First-principles data

triclinic Ag8PbCd3Zn12Ga8S32 (space group P1) was studied in HSEsol, where its formation energy equals -0.76 eV atom⁻¹. BaCu2Al3 (space group Cmcm) was studied in r²SCAN+rVV10, where its formation energy equals -0.34 eV atom⁻¹. Within HSE06, monoclinic Nd2O2(O2) (space group C2/m) is found to have a formation energy of -2.92 eV atom⁻¹. tetragonal Fe6RhAl (space group P4/mmm) was studied in r²SCAN, where its formation energy equals -0.13 eV atom⁻¹. monoclinic Ba6Ca7 (space group C2/m) was studied in GGA-PBEsol, where its formation energy equals 0.03 eV atom⁻¹. Pd7InSi2 (space group I4/mmm) was studied in r²SCAN, where its formation energy equals -0.63 eV atom⁻¹. monoclinic FeRhAs4 (space group P2/m) was studied in r²SCAN, where its formation energy equals -0.33 eV atom⁻¹. Within r²SCAN, Ca2Si5N8 (space group Cc) is found to have a formation energy of -1.41 eV atom⁻¹. Within HSE06, trigonal AlGeO3 (space group P-31m) is found to have a formation energy of -2.35 eV atom⁻¹. Within r²SCAN0, rhombohedral Mg8Sc15InO32 (space group R-3m) is found to have a formation energy of -3.54 eV atom⁻¹. tetragonal SrPd2Zn2 (space group I4/mmm) was studied in r²SCAN, where its formation energy equals -0.59 eV atom⁻¹. monoclinic RbTaO3 (space group C2/m) was studied in HSE06, where its formation energy equals -2.69 eV atom⁻¹. tetragonal BaRu2Sb2 (space group I4/mmm) was studied in r²SCAN+rVV10, where its formation energy equals -0.52 eV atom⁻¹. Within r²SCAN+rVV10, cubic Lu2CdSe4 (space group Fd-3m) is found to have a formation energy of -1.71 eV atom⁻¹. tetragonal Fe5Al3B2 (space group P4/mbm) was studied in r²SCAN, where its formation energy equals -0.16 eV atom⁻¹. triclinic Ag2HgSnTe2S2 (space group P1) (spin-restricted) was studied in r²SCAN+rVV10, where its formation energy equals -0.20 eV atom⁻¹. When TiO2 (phase not stated) is measured, the formation enthalpy is -944.7 kJ/mol (298 K). Within HSE06, hollandite titania is found to have a formation energy of -3.15 eV atom⁻¹. orthorhombic Al6Zr24N12F (space group Amm2) (spin-restricted) was studied in r²SCAN, where its formation energy equals -1.30 eV atom⁻¹. Within r²SCAN, cubic Y16Rh15Sn (space group Fm-3m) is found to have a formation energy of -0.84 eV atom⁻¹. Zr2Ni6Cu (space group C2/m) was studied in r²SCAN, where its formation energy equals -0.36 eV atom⁻¹. tetragonal BaNdMn2O5 (space group P4/mmm) was studied in r²SCAN, where its formation energy equals -2.78 eV atom⁻¹. In experiments on Mg2SiO4 (Fd-3m), the formation enthalpy is -2133.2 kJ/mol, or -3.1585 eV/atom (γ (spinel), 298 K, assessed from calorimetry and phase equilibria). ringwoodite (magnesium orthosilicate) was studied in HSE06, where its formation energy equals -2.87 eV atom⁻¹. tetragonal CoRu2B2 (space group P4/mbm) was studied in r²SCAN, where its formation energy equals -0.18 eV atom⁻¹. Within r²SCAN+rVV10, triclinic FeB12S11O54 (space group P1) is found to have a formation energy of -1.75 eV atom⁻¹. monoclinic Tl4GeS4 (space group Cc) was studied in r²SCAN, where its formation energy equals -0.51 eV atom⁻¹. triclinic Hf15AuC8N8 (space group P1) was studied in r²SCAN, where its formation energy equals -1.37 eV atom⁻¹. suredaite (PbSnS3) was studied in r²SCAN+rVV10, where its formation energy equals -0.57 eV atom⁻¹. Y7ZnIn8Te16 (space group Cm) was studied in HSEsol, where its formation energy equals -1.01 eV atom⁻¹. monoclinic Hf2Zr3N4 (space group C2/m) was studied in r²SCAN, where its formation energy equals -1.73 eV atom⁻¹. Within r²SCAN, triclinic ScZr8Nb7C16 (space group P-1) is found to have a formation energy of -0.86 eV atom⁻¹. orthorhombic Ho2TeSe2 (space group Fddd) was studied in r²SCAN+rVV10, where its formation energy equals -2.01 eV atom⁻¹. monoclinic La3Pd4Al7 (space group C2/m) was studied in r²SCAN+rVV10, where its formation energy equals -0.77 eV atom⁻¹.